First-principles data

CoNiCu2 (space group P3m1, No. 156), (0001) biaxial strain, ε = -0.8% by PET-OMat-S (machine-learned potential) → E_strain 1.619 meV per atom, average in-plane stress (σ_xx + σ_yy)/2 (tensile > 0) -2.954 GPa
rock salt NbC (space group Fm-3m, No. 225), +2.25% equibiaxial strain in (001), other strain components zero by PET-OMat-S (machine-learned potential) → E_strain 23.56 meV per atom, average in-plane stress (σ_xx + σ_yy)/2 (tensile > 0) 13.90 GPa
Ruddlesden-Popper Ba2ZrO4 (space group I4/mmm, No. 139), uniaxial [110] strain of -3% by RPBE (remark: doubtful: it includes the strain energy of another functional's geometry) → E_strain 11.31 meV per atom
Cd2HgSTe2 (space group Imm2, No. 44), uniaxial [001] strain of -1.6% by DFT (PBEsol) → E_strain 0.625 meV per atom, axial stress under uniaxial loading (tensile positive) -0.360 GPa